First-principles data

Within r²SCAN, Cu9Al3Ge (copper aluminum germanide) (#176) is found to have a ratio of the two largest principal plasma energies (smaller/larger) of 0.80, a fraction of incident solar radiation absorbed by a flat surface of 29 %, a visible light transmittance of a film 10 nm thick of 31 %, a localised surface plasmon Q factor (−ε_1/ε_2) for 633 nm light of 0.48, an optical reflectivity at a wavelength of 633 nm of 58 % and a reflectance contrast between polarisations at 633 nm of 1 points.